When 4H-SiC (P63mc) with Mg on 6.25% of the Si sites (3.0×10²¹ cm⁻³) (periodic array of neutral dopants, site beside 4 C (quasi-cubic), at the undoped r2SCAN lattice, site symmetry 3m, no spin-orbit coupling) is calculated with HSE06 on r²SCAN geometries (remark: not checked against measurements; another form is close in energy, and other methods may prefer it; the valence band edge is ill-defined), the theoretical mean energy of the lowest minority-spin impurity band in the gap above the valence band edge is 1.12 eV, the theoretical lower edge of the lowest minority-spin in-gap impurity band relative to the VBM is 0.68 eV, the theoretical top of the lowest minority-spin impurity-derived gap band above E_v is 2.18 eV, the occupancy of the lowest minority-spin impurity band in the band gap is 0.0 %, the Mg weight of the lowest minority-spin impurity band in the band gap is 10 % and the share of the lowest minority-spin intragap impurity band carried by the host atoms adjacent to the Mg dopant is 62 %.

When thallium-doped diamond (Fd-3m, 1.56% of C sites substituted, 2.8×10²¹ cm⁻³) (without spin-orbit coupling, periodic arrangement of neutral dopant atoms, undoped bulk r2SCAN cell dimensions) is calculated with r2SCAN meta-GGA (remark: not checked against measurements; the valence band edge is ill-defined), the theoretical mean energy of the lowest minority-spin impurity band in the gap above the valence band edge is 0.77 eV, the theoretical lower edge of the lowest minority-spin in-gap impurity band relative to the VBM is 0.55 eV, the theoretical top of the lowest minority-spin impurity-derived gap band above E_v is 1.53 eV, the occupancy of the lowest minority-spin impurity band in the band gap is 96 %, the Tl weight of the lowest minority-spin impurity band in the band gap is 29 % and the share of the lowest minority-spin intragap impurity band carried by the host atoms adjacent to the Tl dopant is 38 %.